reduced-density amorphous InGaZnO$_{4}$ (ρ = 5.24 g cm⁻³), O atom (bonded to 2 In and 1 Zn; 3.38 Å from the defect) at interstitial H (charge -1; as H on metal; nearest metals Zn at 1.7 Å, Zn at 1.8 Å, Zn at 3.5 Å, Ga at 3.6 Å and In at 3.7 Å) by HSE06 on r2SCAN geometries (remark: such values missed their lab check; a learned potential made the glass; usually not the lowest form at this charge; includes a lasting rearrangement of the glass) -> ¹⁷O quadrupolar coupling constant C_Q 5.69 MHz